At the r2SCAN level, monoclinic O6 Si2 Sn1 (space group C2) shows a calculated gap's slope with the logarithm of the volume of -0.87 eV, a gap's slope with pressure of 27.0 meV per GPa and a calculated least direct gap's slope with the logarithm of the volume of -1.26 eV. According to r2SCAN, monoclinic Al3 B2 Li1 O8 (space group P21/m) has a calculated gap's slope with the logarithm of the volume of -9.41 eV, a gap's slope with pressure of 59.3 meV per GPa and a calculated least direct gap's slope with the logarithm of the volume of -9.41 eV.